- diamond cubic elemental silicon, germanium-vacancy complex (V_Si–Ge_Si), charge +1, spin 1/2, about Cs symmetry, nucleus: Si with 3 Si at 2.34 to 2.37 Å, 3.86 Å from the atom with the most spin, mean of 2 alike: r2SCAN on HSE06 geometries (remark: sensitive to the k-mesh) atomic spin population (Voronoi partitioning) 0.019 electrons